DFT results

CoAgCu2 in P2, no. 3 was studied in PBEsol, where its net spin moment equals 0.38 μB/atom.
Within PBE, Hf2VN3 in I4/mmm, no. 139 is found to have a net spin moment of 0.23 μB/atom.
Within LDA, NiO in Cmce (on the lattice of SnO) is found to have a net spin moment of 1.00 μB/atom.
Co3Ni5B4 in Amm2 was studied in PBE (remark: doubtful), where its net spin moment equals 0.21 μB/atom.
Within PBEsol, TbAs in Fm-3m (+1% uniaxial strain along [110]) is found to have a net spin moment of 2.99 μB/atom.
B20 MnSi in P213 was studied in PBE, where its net spin moment equals 0.49 μB/atom. Experiment gives it a saturation moment per atom of 0.2 μB (below Curie temperature).
ZrVH3 in Cmcm, no. 63 was studied in optB88-vdW, where its net spin moment equals 0.11 μB/atom.
GaMn in Pm-3m, no. 221 was studied in SCAN (remark: not the ground state), where its net spin moment equals 0.00 μB/atom.
Within PBE, VWS2Se2 in P3m1, no. 156 (on the lattice of TaWS2Se2) is found to have a net spin moment of 0.14 μB/atom.
Within PBEsol, ZnCr2O4 (zinc chromite) in Fd-3m, no. 227 (+2.4% biaxial strain in the (001) plane, other dimensions held) (remark: not the ground state) is found to have a net spin moment of 0.86 μB/atom.
Within r2SCAN, HfTiV2O8 in Cm is found to have a net spin moment of 0.17 μB/atom.
A sheet of CuF2 (+1.2% biaxial strain in its plane) was studied in HSEsol, where its net spin moment equals 0.33 μB/atom.
IrCo3 in R-3m, no. 166 was studied in LDA, where its net spin moment equals 1.26 μB/atom.
MgMn in Pm-3m, no. 221 was studied in r2SCAN, where its net spin moment equals 0.00 μB/atom.
FeBr2 (ferrous bromide) in P-3m1, no. 164 (on the lattice of FeCl2) was studied in r²SCAN+rVV10, where its net spin moment equals 1.33 μB/atom.
An ultrathin sheet of HfVSe2Te2 (on the lattice of HfTaSe2Te2) was studied in PBE, where its net spin moment equals 0.24 μB/atom.